Computed values

DFT (r2SCAN) predicts that PdAs2 (space group Pa-3) has a states at the Fermi level per eV per atom of its element (Pd 4d) of 0.088, a states at the Fermi level per eV per atom of its element (As 4s) of 0.020 and a states at the Fermi level per eV per atom of its element (As 4p) of 0.15.